{"formula": "orthorhombic Pb2SnSeTe2", "sg": "Imm2", "case": "+1.6% (010) biaxial strain", "xc": "GGA-PBEsol", "volume per atom [Å3/atom]": 31.9}